compound; space group; system; theory; remark; formation energy E_f [eV]
hexagonal CrIr2; P-62m; point defect Ir_Cr^{×} (site 2 of 2), 27-atom host supercell, Cr-rich regime; hybrid DFT (HSE06); doubtful: it includes the strain energy of another functional's geometry; -0.99
monoclinic NbOBrI2; C2; point defect V_Br^{×}, vs. pure elements, 30 atoms/cell; optPBE-vdW; doubtful: it includes the strain energy of another functional's geometry; 2.57
monoclinic FeCoP4; P2/m; point defect V_P^{×} (next to 1 Co, 2 Fe and 1 P), vs. pure elements, 24 atoms/cell; DFT-PBEsol; -; 3.27
rhombohedral Ga2Al3BN6; R3; point defect V_B^{×}, vs. pure elements, 48 atoms/cell; r2SCAN+D4; -; 7.92
monoclinic K2Li2HfSe4; C2/m; point defect V_Li^{×}, vs. pure elements, 27 atoms/cell; DFT (LDA); doubtful: it includes the strain energy of another functional's geometry; 2.98
trigonal Nb3AlC2N2; P3m1; point defect V_Nb^{×} (next to 4 C), vs. pure elements, 32 atoms/cell; hybrid DFT (HSE06); doubtful: it includes the strain energy of another functional's geometry; 3.61
orthorhombic CuSO4; Pnma; point defect Cu_i^{×}, vs. pure elements, 48 atoms/cell; PET-OMat-S (machine-learned potential); not the ground state; 0.32
orthorhombic CsKZnSn; Ama2; point defect V_Cs^{×}, vs. pure elements, 32 atoms/cell; DFT-PBEsol; -; 1.02
ThSi2; P6/mmm; neutral Si vacancy, 24-atom cell, Si-rich; PET-MAD-S 1.6 (machine-learned potential); -; 0.33
trigonal HfTiPtS6; P3m1; point defect S_Pt^{×}, vs. pure elements, 36 atoms/cell; r2SCAN-L; doubtful: it includes the strain energy of another functional's geometry; 2.68
Cd7STe6; R3m; neutral Te vacancy (site 6 of 6), 42-atom cell, from the pure elements; DFT-PBEsol; -; 2.42
monoclinic ordered GeS0.4Se0.4Te0.2; Cm; point defect V_Se^{×} (site 2 of 2), vs. pure elements, 30 atoms/cell; PET-MAD-S 1.6 (machine-learned potential); doubtful: it relaxed to a cell whose proportions differ from the given one's by over 8%; 1.73